Simulation summary

| Crystal | Symmetry | Case | Theory | Calculated E_gap [eV] | experiment |
|---|---|---|---|---|---|
| Sr3Al3Si2SbO14 | P321 | -0.75% biaxial strain in the (0001) plane | DFT-HSE06 | 6.06 | - |
| SrTa2O6 | P-31m, trigonal | +1.2% biaxial strain in the (10-10) plane | MS0 | 4.76 | unstrained SrTa2O6 (phase not stated): band gap 4.4 eV (powder) |
| HfTa2VS8 | P2/m | - | rVV10 | 0.00 | - |
| Hg2Cd3Se4Te | Imm2 | - | DFT-HSE06 | 0.55 | - |